First-principles data

| crystal | symmetry | method | result |
|---|---|---|---|
| CdAlSbSe | R3m, rhombohedral | r2SCAN+rVV10 | total magnetic moment per atom 0.00 μB per atom |
| Na2AuAs | Cmcm | r2SCAN | total magnetic moment per atom 0.00 μB per atom |
| LiIrO3 | Pmma, orthorhombic | r2SCAN | formation energy from the elements -1.25 eV/atom |
| Tl2Pt2O7 | Fd-3m | r2SCAN+rVV10 | volume per atom 11.9 A^3/atom |